First-principles data

DFT (PBEsol) predicts that a superlattice built from repeated rutile TiO2/ZrO2 (100) bilayers (2 and 1 cation planes in turn, stress-free, space group Pnn2, the ideal rutile cell's axes, single domain at 0 K and fixed strain) (remark: the same calculation in r2SCAN+rVV10 missed its lab check; the rutile cell can't hold a distortion that may lower it; the cell is polar, so this may be a frozen ferroelectric's response; undoped rutile TiO2 comes out much too soft) has a permittivity between fields of ±1 MV/cm (normal to the layers) of 58.6, a polarization induced by 1 MV/cm (normal to the layers) of 5.10 μC/cm² and an energy density stored at 1 MV/cm (normal to the layers) of 2.55 J/cm³. r2SCAN+rVV10 with PBEsol's Born charges and ε∞ predicts that TiO2:Mg (rutile, 1 Mg_Ti + 1 V_O in 12 f.u.) (lowest arrangement found, stress-free, space group Pm, the ideal rutile cell's axes a ≤ b, single domain at 0 K and fixed strain) (remark: this method missed its lab check; the cell is polar, so this may be a frozen ferroelectric's response; undoped rutile TiO2 comes out much too soft) has a permittivity between fields of ±1 MV/cm (along c) of 216, a polarization induced by 1 MV/cm (along c, in the stiffer sense) of 16.12 μC/cm², an energy density stored at 1 MV/cm (along c, in the stiffer sense) of 6.36 J/cm³, a polarization induced by 1 MV/cm (along c, in the softer sense) of 21.94 μC/cm² and an energy density stored at 1 MV/cm (along c, in the softer sense) of 9.46 J/cm³. DFT-LDA gives perovskite-type SrHfO3 co-doped on the Hf sublattice with 1 Mg and 2 Ta per 8 formula units (lowest arrangement found, stress-free, space group P-1, pseudocubic axes a ≤ b ≤ c, single domain at 0 K and fixed strain) (remark: not checked against measurements) a permittivity between fields of ±1 MV/cm (along a) of 31.7, a polarization induced by 1 MV/cm (along a) of 2.72 μC/cm² and an energy density stored at 1 MV/cm (along a) of 1.36 J/cm³. r2SCAN+rVV10 with PBEsol's Born charges and ε∞ predicts that perovskite SrTiO3 ((001) film clamped to the lattice of SrRuO3, space group Cc, pseudocubic axes a ≤ b, single domain at 0 K and fixed strain) (remark: this method missed its lab check; functionals disagree on how polar it is; the cell is polar, so this may be a frozen ferroelectric's response; its symmetry isn't settled; omits the quantum motion that keeps real SrTiO3 non-polar) has a permittivity between fields of ±1 MV/cm (normal to the film) of 209, a polarization induced by 1 MV/cm (normal to the film, in the stiffer sense) of 16.04 μC/cm² and an energy density stored at 1 MV/cm (normal to the film, in the stiffer sense) of 5.47 J/cm³. DFT-LDA gives perovskite BaTiO3 ((001) film at -1% biaxial strain, space group P4mm, pseudocubic axes a ≤ b, single domain at 0 K and fixed strain) (remark: the same calculation in r2SCAN+rVV10 missed its lab check; functionals give different space groups; the cell is polar, so this may be a frozen ferroelectric's response) a permittivity between fields of ±1 MV/cm (normal to the film) of 35.2, a polarization induced by 1 MV/cm (normal to the film, in the stiffer sense) of 2.81 μC/cm² and an energy density stored at 1 MV/cm (normal to the film, in the stiffer sense) of 1.37 J/cm³. DFT-LDA gives a superlattice of alternating (111) layers of perovskite SrTiO3 and CaTiO3 (3 and 1 cation planes in turn, stress-free, space group P1, pseudocubic axes a ≤ b ≤ c, single domain at 0 K and fixed strain) (remark: the same calculation in r2SCAN+rVV10 missed its lab check; functionals disagree on how polar it is; seems to include a switch that may be irreversible; the cell is polar, so this may be a frozen ferroelectric's response; its symmetry isn't settled; omits the quantum motion that keeps real SrTiO3 non-polar) a permittivity between fields of ±1 MV/cm (normal to the layers) of 332, a polarization induced by 1 MV/cm (normal to the layers, in the stiffer sense) of 16.86 μC/cm², an energy density stored at 1 MV/cm (normal to the layers, in the stiffer sense) of 7.65 J/cm³, a polarization induced by 1 MV/cm (normal to the layers, in the softer sense) of 41.80 μC/cm² and an energy density stored at 1 MV/cm (normal to the layers, in the softer sense) of 13.04 J/cm³. DFT-LDA gives the Ruddlesden–Popper (RP) compound Ca2HfO4 ((001) film at -2% biaxial strain, space group Pbca, the ideal Ruddlesden-Popper cell's axes a ≤ b, single domain at 0 K and fixed strain) (remark: not checked against measurements) a permittivity between fields of ±1 MV/cm (normal to the film) of 15.3, a polarization induced by 1 MV/cm (normal to the film) of 1.27 μC/cm² and an energy density stored at 1 MV/cm (normal to the film) of 0.63 J/cm³. DFT (PBEsol) gives rutile TiO2 ((001) film at +1% biaxial strain, space group I212121, the ideal rutile cell's axes a ≤ b, single domain at 0 K and fixed strain) (remark: the same calculation in r2SCAN+rVV10 missed its lab check; its symmetry isn't settled; undoped rutile TiO2 comes out much too soft) a permittivity between fields of ±1 MV/cm (normal to the film) of 477, a polarization induced by 1 MV/cm (normal to the film) of 42.13 μC/cm² and an energy density stored at 1 MV/cm (normal to the film) of 14.50 J/cm³. r2SCAN+rVV10 with PBEsol's Born charges and ε∞ gives perovskite-phase SrTiO3 with Sn occupying 3 of the Ti sites in 8 formula units (one special quasirandom structure, stress-free geometry, space group P1, pseudocubic a ≤ b ≤ c, mechanically clamped single domain at 0 K) (remark: this method missed its lab check; functionals disagree on how polar it is; seems to include a switch that may be irreversible; the cell is polar, so this may be a frozen ferroelectric's response; omits the quantum motion that keeps real SrTiO3 non-polar) a permittivity between fields of ±1 MV/cm (along b) of 141, a polarization induced by 1 MV/cm (along b, in the stiffer sense) of 6.07 μC/cm², an energy density stored at 1 MV/cm (along b, in the stiffer sense) of 2.60 J/cm³, a polarization induced by 1 MV/cm (along b, in the softer sense) of 18.76 μC/cm² and an energy density stored at 1 MV/cm (along b, in the softer sense) of 3.05 J/cm³. DFT (PBEsol) gives perovskite-phase SrTiO3 with Sc occupying 1 of the Ti sites and F occupying 1 of the O sites in 8 formula units (energetically preferred among the configurations studied, no residual stress, space group No. 8 (Cm), a ≤ b ≤ c (pseudocubic), monodomain at 0 K with strain held fixed) (remark: the same calculation in r2SCAN+rVV10 missed its lab check; seems to include a switch that may be irreversible; the cell is polar, so this may be a frozen ferroelectric's response; omits the quantum motion that keeps real SrTiO3 non-polar) a permittivity between fields of ±1 MV/cm (along b) of 198, a polarization induced by 1 MV/cm (along b, in the stiffer sense) of 12.47 μC/cm², an energy density stored at 1 MV/cm (along b, in the stiffer sense) of 4.55 J/cm³, a polarization induced by 1 MV/cm (along b, in the softer sense) of 22.38 μC/cm² and an energy density stored at 1 MV/cm (along b, in the softer sense) of 5.08 J/cm³. r2SCAN+rVV10 with PBEsol's Born charges and ε∞ gives Ge-doped rutile TiO2 (1 Ge replacing Ti in 8 formula units) (coherent (110) film at 0% biaxial strain, one C2/m domain, ideal rutile axes chosen so that a ≤ b, 0 K, strain held constant) (remark: this method missed its lab check; for one orientation of the dopants; seems to include a switch that may be irreversible; undoped rutile TiO2 comes out much too soft) a permittivity between fields of ±1 MV/cm (normal to the film) of 216, a polarization induced by 1 MV/cm (normal to the film) of 19.00 μC/cm² and an energy density stored at 1 MV/cm (normal to the film) of 8.83 J/cm³. DFT (PBEsol) gives rock-salt MgO with 2 Be for Mg in 16 formula units (one quasi-random cell, (111) film at -2% biaxial strain, space group P1, pseudocubic axes a ≤ b ≤ c, single domain at 0 K and fixed strain) (remark: not checked against measurements; r2SCAN+rVV10 misses the rise in permittivity seen in real (Be,Mg)O films) a permittivity between fields of ±1 MV/cm (normal to the film) of 9.86, a polarization induced by 1 MV/cm (normal to the film) of 0.78 μC/cm² and an energy density stored at 1 MV/cm (normal to the film) of 0.39 J/cm³. DFT (PBEsol) gives the 8-formula-unit anatase TiO2 supercell with 3 Te substituted for Ti (one special quasirandom structure, stress-free, space group P1, ideal anatase axes ordered a ≤ b, monodomain, fixed strain, T = 0 K) (remark: the same calculation in r2SCAN+rVV10 missed its lab check; the anatase cell is partly reconstructed; the cell is polar, so this may be a frozen ferroelectric's response) a permittivity between fields of ±1 MV/cm (along c) of 47.9, a polarization induced by 1 MV/cm (along c, in the stiffer sense) of 4.12 μC/cm², an energy density stored at 1 MV/cm (along c, in the stiffer sense) of 2.04 J/cm³, a polarization induced by 1 MV/cm (along c, in the softer sense) of 4.18 μC/cm² and an energy density stored at 1 MV/cm (along c, in the softer sense) of 2.10 J/cm³. r2SCAN+rVV10 with PBEsol's Born charges and ε∞ predicts that perovskite-phase SrTiO3 with Ca occupying 4 of the Sr sites in 8 formula units (one quasi-random cell, (001) film at 0% biaxial strain, space group Pm, pseudocubic axes a ≤ b, single domain at 0 K and fixed strain) (remark: this method missed its lab check; the perovskite cell's tilts and polarity may come from its cation order; for one orientation of the dopants; the cell is polar, so this may be a frozen ferroelectric's response; omits the quantum motion that keeps real SrTiO3 non-polar) has a permittivity between fields of ±1 MV/cm (normal to the film) of 144, a polarization induced by 1 MV/cm (normal to the film) of 12.66 μC/cm² and an energy density stored at 1 MV/cm (normal to the film) of 5.84 J/cm³. DFT (PBEsol) predicts that perovskite-type CaTiO3 ((001) film at -2% biaxial strain, space group Pm, pseudocubic axes a ≤ b, single domain at 0 K and fixed strain) (remark: the same calculation in r2SCAN+rVV10 missed its lab check; the cell is polar, so this may be a frozen ferroelectric's response; r2SCAN+rVV10 overestimates undoped CaTiO3's permittivity) has a permittivity between fields of ±1 MV/cm (normal to the film) of 68.1, a polarization induced by 1 MV/cm (normal to the film, in the stiffer sense) of 4.38 μC/cm² and an energy density stored at 1 MV/cm (normal to the film, in the stiffer sense) of 2.09 J/cm³. DFT-LDA predicts that a (110) superlattice of rutile TiO2 and SnO2 (1 and 1 cation planes in turn, stress-free, space group Pm, the ideal rutile cell's axes a ≤ b, single domain at 0 K and fixed strain) (remark: the same calculation in r2SCAN+rVV10 missed its lab check; the cell is polar, so this may be a frozen ferroelectric's response; undoped rutile TiO2 comes out much too soft) has a permittivity between fields of ±1 MV/cm (normal to the layers) of 23.7, a polarization induced by 1 MV/cm (normal to the layers) of 2.01 μC/cm² and an energy density stored at 1 MV/cm (normal to the layers) of 1.01 J/cm³. DFT-LDA gives rutile-type TiO2 ((101) film clamped to the lattice of SnO2, space group Pc, the ideal rutile cell's axes, single domain at 0 K and fixed strain) (remark: the same calculation in r2SCAN+rVV10 missed its lab check; the cell is polar, so this may be a frozen ferroelectric's response; undoped rutile TiO2 comes out much too soft) a permittivity between fields of ±1 MV/cm (normal to the film) of 178, a polarization induced by 1 MV/cm (normal to the film, in the stiffer sense) of 15.09 μC/cm² and an energy density stored at 1 MV/cm (normal to the film, in the stiffer sense) of 7.23 J/cm³. r2SCAN+rVV10 with PBEsol's Born charges and ε∞ predicts that Ce-doped rutile TiO2 (4 Ce replacing Ti in 8 formula units) (one quasi-random cell, stress-free, space group P1, the ideal rutile cell's axes a ≤ b, single domain at 0 K and fixed strain) (remark: this method missed its lab check; the rutile cell is partly reconstructed; the cell is polar, so this may be a frozen ferroelectric's response; undoped rutile TiO2 comes out much too soft) has a permittivity between fields of ±1 MV/cm (along c) of 40.0, a polarization induced by 1 MV/cm (along c, in the stiffer sense) of 3.42 μC/cm², an energy density stored at 1 MV/cm (along c, in the stiffer sense) of 1.70 J/cm³, a polarization induced by 1 MV/cm (along c, in the softer sense) of 3.48 μC/cm² and an energy density stored at 1 MV/cm (along c, in the softer sense) of 1.75 J/cm³. DFT (PBEsol) gives perovskite-phase SrTiO3 with Ba occupying 4 of the Sr sites in 8 formula units (one quasi-random cell, (001) film at +2% biaxial strain, space group Ama2, pseudocubic axes a ≤ b, single domain at 0 K and fixed strain) (remark: the same calculation in r2SCAN+rVV10 missed its lab check; for one orientation of the dopants; the cell is polar, so this may be a frozen ferroelectric's response; omits the quantum motion that keeps real SrTiO3 non-polar) a permittivity between fields of ±1 MV/cm (normal to the film) of 102, a polarization induced by 1 MV/cm (normal to the film) of 8.93 μC/cm² and an energy density stored at 1 MV/cm (normal to the film) of 4.27 J/cm³. DFT (PBEsol) gives perovskite-phase SrTiO3 with 2 gallium substituted for titanium and 1 oxygen vacancy for every 8 formula units (most stable configuration found, fully relaxed, Pm symmetry, pseudocubic a ≤ b ≤ c, clamped single-domain values at 0 K) (remark: the same calculation in r2SCAN+rVV10 missed its lab check; the cell is polar, so this may be a frozen ferroelectric's response; its symmetry isn't settled; omits the quantum motion that keeps real SrTiO3 non-polar) a permittivity between fields of ±1 MV/cm (along c) of 183, a polarization induced by 1 MV/cm (along c) of 16.11 μC/cm² and an energy density stored at 1 MV/cm (along c) of 4.44 J/cm³. DFT-LDA gives a rutile TiO2 supercell (8 formula units) with 1 Bi and 1 Ta substituting for Ti atoms (lowest-energy ordering found, stress-free Cm structure, ideal rutile setting with a ≤ b, clamped single-domain response at 0 K) (remark: the same calculation in r2SCAN+rVV10 missed its lab check; the cell is polar, so this may be a frozen ferroelectric's response; undoped rutile TiO2 comes out much too soft) a permittivity between fields of ±1 MV/cm (along c) of 70.5, a polarization induced by 1 MV/cm (along c, in the stiffer sense) of 5.80 μC/cm², an energy density stored at 1 MV/cm (along c, in the stiffer sense) of 2.84 J/cm³, a polarization induced by 1 MV/cm (along c, in the softer sense) of 6.51 μC/cm² and an energy density stored at 1 MV/cm (along c, in the softer sense) of 3.32 J/cm³. r2SCAN+rVV10 with PBEsol's Born charges and ε∞ predicts that Ruddlesden-Popper Ba2HfO4 ((001) film at 0% biaxial strain, space group I4/mmm, the ideal Ruddlesden-Popper cell's axes a ≤ b, single domain at 0 K and fixed strain) (remark: not checked against measurements) has a permittivity between fields of ±1 MV/cm (normal to the film) of 18.1, a polarization induced by 1 MV/cm (normal to the film) of 1.51 μC/cm² and an energy density stored at 1 MV/cm (normal to the film) of 0.75 J/cm³. r2SCAN+rVV10 with PBEsol's Born charges and ε∞ predicts that the Ruddlesden–Popper (RP) compound Ca3Hf2O7 (stress-free, space group Cmc21, the ideal Ruddlesden-Popper cell's axes a ≤ b, single domain at 0 K and fixed strain) (remark: not checked against measurements) has a permittivity between fields of ±1 MV/cm (along b) of 20.9, a polarization induced by 1 MV/cm (along b, in the stiffer sense) of 1.76 μC/cm², an energy density stored at 1 MV/cm (along b, in the stiffer sense) of 0.88 J/cm³, a polarization induced by 1 MV/cm (along b, in the softer sense) of 1.77 μC/cm² and an energy density stored at 1 MV/cm (along b, in the softer sense) of 0.88 J/cm³. r2SCAN+rVV10 with PBEsol's Born charges and ε∞ predicts that perovskite LaAlO3 ((001) film at +1% biaxial strain, space group Imma, pseudocubic axes a ≤ b, single domain at 0 K and fixed strain) (remark: not checked against measurements) has a permittivity between fields of ±1 MV/cm (normal to the film) of 24.9, a polarization induced by 1 MV/cm (normal to the film) of 2.11 μC/cm² and an energy density stored at 1 MV/cm (normal to the film) of 1.06 J/cm³.